IPb₂Sb in R-3m, #166 by r²SCAN+rVV10 -> density 7.74 g/cm³, energy above competing phases -24 meV/atom, cohesive energy 2.94 eV/atom